## VPt in P4/mmm
LDA results
formation energy per atom: -0.58 eV per atom

## Ga2CdSiAs4 in No. 121
PET-OMat-S+D3(BJ) (machine-learned potential) results
formation energy per atom: -0.17 eV per atom

## Nb5TaN6 in No. 38
BLYP results
remark: doubtful: it includes the strain energy of another functional's geometry
formation energy per atom: -1.05 eV per atom

## LaAsO3 in R3m
MACE-MPA-0 (machine-learned potential) results
formation energy per atom: -2.53 eV per atom

## SnAl2Te in No. 122
r²SCAN results
formation energy per atom: -0.16 eV per atom

## TaNb3Pt2Si4 in Cm
r²SCAN+rVV10 results
remark: doubtful: it includes the strain energy of another functional's geometry
formation energy per atom: -0.76 eV per atom

## LaTlS2 in Imma
GGA-PBEsol results
formation energy per atom: -1.41 eV per atom

## As2PTe3 in No. 8
r²SCAN+D3(BJ) results
formation energy per atom: 0.10 eV per atom

## LuSeO3F in No. 2
vdW-DF-cx results
remark: doubtful: it includes the strain energy of another functional's geometry
formation energy per atom: -2.30 eV per atom

## Fe5Cr3 in No. 65
revTPSS results
remark: doubtful
formation energy per atom: 0.13 eV per atom

## Ba2SrCu3As3 in R32, R32 order with 42% unlike pairs
GGA-PBEsol results
formation energy per atom: -0.77 eV per atom

## PdPt5Nb4 in No. 123
r²SCAN results
formation energy per atom: -0.62 eV per atom